Crystal & Space group & Case & Functional & Remark & E(pair) − E(isolated defects) [eV] \\
\hline
Al8 Co7 Ti1 & I4/mmm, #139 & near configuration & r2SCAN & doubtful: the reference from which the result counts may be unsound & 0.354 \\
F1 Hf9 N5 Zr3 & P1, #1 & dopants far apart & PBEsol & doubtful: the reference from which the result counts may be unsound & -0.020 \\